First-principles data

Calculations on HgZrS2 [C2/m] with Meep, on r²SCAN+rVV10 yield a wire-grid extinction ratio at 365 nm of 16.1 dB and a wire-grid transmittance at 365 nm of 66 %. With r²SCAN+rVV10, we obtain for hexagonal Ag7Sn [P-6m2] a volume of 18 Å³ per atom.